Calculated properties

formula; symmetry; system; method; ionization energy [eV]
Sr6YMn(BO3)6(3-10) slab; P-1, triclinic; top layer 2 O, then O, from the bulk band edges; HSE06; 5.95
HfZr3O8(001) slab; I-42m, tetragonal; top layer 2 O, then 2 Zr, from the bulk band edges; HSE06; 8.93
NiIrF6(0001) slab; P-31c, trigonal; top layer half a layer of Ni, then 3 F, from the bulk band edges; r2SCAN; 8.02
Cu4SnP10(01-12) slab; R3m, rhombohedral; top layer half a layer of CuP2, then Sn, from the bulk band edges; r2SCAN; 5.20
Zn2TeSe(001) slab; P-4m2, tetragonal; top layer half a layer of Zn, then Se, from the bulk band edges; r2SCAN+rVV10; 5.39
Bi2Cu2O2TeSe; P4mm; (101) surface, ending in Te over O, from the bulk band edges; HSE06; 5.15
Tl3SbS4(1-10) slab; P-1, triclinic; top layer Tl, then Tl and S, from the bulk band edges; HSE06; 5.26
K3NaP2O6F2(10-10) slab; P-3m1, trigonal; top layer half a layer of KNa, then 2 O, from the bulk band edges; r2SCAN; 4.90